Task: estimate the r2SCAN+rVV10 on r2SCAN geometries result for the recoil ejection of F from the surface of initially clean a-HfO2 carrying 0.8 HF per square nanometre (kick along the outward normal to the F atom, which has 1 F-Hf bond to the surface and lies 0.21 Å below the highest atom, 1.19 nm² cell at 0 K) (remark: not checked against measurements; a learned potential made the glass).
Answer: frozen-atom removal energy (to take neutral F far away with every atom frozen) 7.25 eV

Task: estimate the PBEsol on r2SCAN geometries result for the recoil ejection of N from the surface of clean Mo(110) surface after addition of 3.6 N/nm² (kick along the outward normal to the N atom, which has 3 N-Mo bonds to the surface and is outermost, 0.84 nm² cell at 0 K) (remark: the same calculation in r2SCAN missed its lab check on differences between elements' cohesive energies).
Answer: frozen-atom removal energy (to take neutral N far away with every atom frozen) 7.67 eV

Task: estimate the RPBE on r2SCAN geometries result for the recoil ejection of H from the surface of GaN(10-10) with every top-layer Ga capped by one F and every top-layer N capped by one H (kick along the outward normal to the H atom, which has 1 H-N bond to the surface and lies 0.65 Å below the highest atom, 0.99 nm² cell at 0 K) (remark: not checked against measurements).
Answer: frozen-atom removal energy (to take neutral H far away with every atom frozen) 4.93 eV

Task: estimate the RPBE on r2SCAN geometries result for the recoil ejection of AlH from the surface of initially bare Al(111), then modified (added H: 14.5 per nm²) (kick along the outward normal to the group AlH as a whole, which has 3 Al-H bonds to the surface and whose Al lies 1.58 Å below the highest atom, 0.83 nm² cell at 0 K) (remark: the same calculation in r2SCAN missed its lab check on differences between elements' cohesive energies).
Answer: frozen-atom removal energy (to take neutral AlH far away with every atom frozen) 4.22 eV

Task: estimate the HSE06 on r2SCAN geometries result for the recoil ejection of HCl from the surface of trigonal α-quartz SiO2 (0001), bare and siloxane-reconstructed, then loaded with HCl at 7.0 per square nanometre (kick along the outward normal to the group HCl as a whole, which has no covalent bonds to the surface and whose Cl is outermost, 1.44 nm² cell at 0 K) (remark: not checked against measurements).
Answer: frozen-atom removal energy (to take neutral HCl far away with every atom frozen) 0.20 eV

Q: What does r2SCAN+rVV10 on r2SCAN geometries give for the recoil ejection of F from the surface of initially clean asymmetric-dimer Ge(100)-p(2×2) with F added to a coverage of 3.1 × 10¹⁴ atoms/cm² (kick along the outward normal to the F atom, which has 1 F-Ge bond to the surface and is outermost, 1.28 nm² cell at 0 K) (remark: the same calculation in r2SCAN missed its lab check on differences between elements' cohesive energies)?
A: The frozen-atom removal energy (to take neutral F far away with every atom frozen) is 4.78 eV.

Q: What does HSE06 on r2SCAN geometries give for the recoil ejection of O from the surface of bare a-Al2O3 surface (kick along the outward normal to the O atom, which has 3 O-Al bonds to the surface and lies 0.71 Å below the highest atom, 1.11 nm² cell at 0 K) (remark: not checked against measurements; a learned potential made the glass)?
A: The frozen-atom removal energy (to take neutral O far away with every atom frozen) is 8.83 eV.

Q: What does HSE06 on r2SCAN geometries give for the recoil ejection of SiF2 from the surface of Si0.5Ge0.5(100)-(2×1), with one H on each dimer atom, then modified (H replaced by F: 4.9 per nm²) (kick along the outward normal to the group SiF2 as a whole, which has 2 Si-Si bonds to the surface and whose Si lies 3.01 Å below the highest atom, 1.22 nm² cell at 0 K) (remark: not checked against measurements)?
A: The frozen-atom removal energy (to take neutral SiF2 far away with every atom frozen) is 3.61 eV.